La2 Mn2 O3 Se2 [I4/mmm, tetragonal] (FM state) was studied in PBEsol, where its net spin moment equals 0.90 Bohr magnetons per atom.
Ge3 S2 Se2 Sn1 [Pm, monoclinic] was studied in rev-vdW-DF2, where its CBM effective mass equals 0.23 m0.
Ge4 S1 Se2 Te1 [Pm, monoclinic] was studied in LDA, where its harmonic average of the effective mass of holes over crystal directions equals 0.514 m0.
Within MACE-MPA-0 (machine-learned potential), C1 Na6 Te1 [P-6m2, hexagonal] (remark: without LO-TO splitting) is found to have a top zone-centre optical mode of 353 cm-1.
ZrTaSi4 (zirconium tantalum silicide) [F222, orthorhombic] was studied in PET-OMat-S (machine-learned potential), where its enthalpy of formation equals -0.49 eV per atom.
ordered Mg0.5Zn0.5O [Pm, monoclinic] was studied in rigid-ion Morse (force field), where its volume per atom equals 11.8 Å^3/atom.
Lu3ScAg4 [Im-3m] was studied in PBE, where its volume per atom equals 22.1 Å^3/atom.
Within HSE06@PBE, Ge1 Hf2 O8 Si1 [P3m1, trigonal] is found to have a calculated electronic band gap of 5.49 eV.
Al2TeSe [P-6m2] (+4.5% shear strain between [11-20] and [0001]) was studied in PBEsol+D3 (remark: doubtful: it includes the strain energy of another functional's geometry), where its strain energy per atom equals 1.689 meV per atom.
Within PBEsol, LaPrCl6 (lanthanum praseodymium chloride) [P-6, hexagonal] ((0001)-plane biaxial strain: +0.8%) is found to have a lattice parameter along the a axis of 7.464 Å, a c of 4.222 Å, a calculated density of 4.015 g/cm^3, an avg. NN distance rNN of 2.882 Å, a shortest bond length from Pr to its first coordination sphere of 2.867 Å and a maximum first-shell bond length around praseodymium of 2.932 Å.
Within PBEsol, ordered Ge1.5Si1.5N4 [C2, monoclinic] (ε_biax = +2% in the (010) plane, all other strains zero) is found to have an avg. NN distance rNN of 1.785 Å, a shortest bond length from N to its first coordination sphere of 1.752 Å and a maximum first-shell bond length around nitrogen of 1.893 Å.
HfTa4W2C7 (hafnium tantalum tungsten carbide) [R3m, rhombohedral] (ε_biax = +1.5% in the (0001) plane, all other strains zero) was studied in r²SCAN, where its avg. NN distance rNN equals 2.241 Å, its shortest bond length from Hf to its first coordination sphere equals 2.302 Å and its maximum first-shell bond length around hafnium equals 2.304 Å.